First-principles data

Within HSE06, the (110) surface of tetragonal CuNi4Pt5 (P4/mmm) (3.8 Å film) (remark: doubtful: it includes the strain energy of another functional's geometry) is found to have a surface energy of 1.96 J/m².
The (100) surface of monoclinic AlCoCu (P2_1/m) (11.5 Å film) was studied in r²SCAN, where its surface energy equals 1.88 J/m².
Within SevenNet-0 (machine-learned potential), the (110) surface of MoRu2Ni2 (I4mm) (7.4 Å film) is found to have a surface energy of 2.47 J/m².
Within r²SCAN, the (010) surface of orthorhombic Ag2F5H2 (Immm) (7.2 Å film) is found to have a surface energy of 0.18 J/m².
The (110) surface of CaZrIr2 (P4/mmm) (4.5 Å film) was studied in PBEsol, where its surface energy equals 1.48 J/m².
The (100) surface of tetragonal Ag2Al4Ni (I4mm) (7.1 Å film) was studied in HSE06 (remark: doubtful: it includes the strain energy of another functional's geometry), where its surface energy equals 1.08 J/m².
Within r2SCAN+rVV10, the (10-10) surface of hexagonal Fe3SiZr2 (P6_3/mmc) (4.3 Å film) (remark: doubtful: it includes the strain energy of another functional's geometry) is found to have a surface energy of 2.63 J/m².
Within EAM (force field), the (11-20) surface of trigonal Ag2Cu7 (P-31m) (6.8 Å film) is found to have a surface energy of 1.41 J/m².
Within PBEsol, the (11-20) surface of Ru2BiO6 (P-31m) (10.4 Å film) is found to have a surface energy of 1.19 J/m².
The (010) surface of monoclinic ordered Mg0.25Cd0.5Zn0.25O (C2/m) (7.9 Å film) was studied in r²SCAN, where its surface energy equals 1.65 J/m².
The (110) surface of monoclinic Ag8Au2In (C2/m) (7.9 Å film) was studied in AM05 (remark: doubtful: it includes the strain energy of another functional's geometry), where its surface energy equals 1.21 J/m².
Within r²SCAN, the (001) surface of orthorhombic InNi8Sn2 (Immm) (16.4 Å film) is found to have a surface energy of 1.95 J/m².
Within r2SCAN+SOC, the (11-20) surface of hexagonal AuLa2Si2Zn (P-6m2) (10.6 Å film) is found to have a surface energy of 1.30 J/m².
The (010) surface of monoclinic AlBN2 (Pc) (11.3 Å film) was studied in SevenNet-0 (machine-learned potential), where its surface energy equals 1.83 J/m².
Within HSEsol, the (010) surface of monoclinic Ga5InMg6 (C2/m) (12.9 Å film) (remark: doubtful: it includes the strain energy of another functional's geometry) is found to have a surface energy of 0.80 J/m².
Within r2SCAN+SOC, the (110) surface of ZrRuRhGa (F-43m) (4.4 Å film) (remark: doubtful: it includes the strain energy of another functional's geometry) is found to have a surface energy of 1.95 J/m².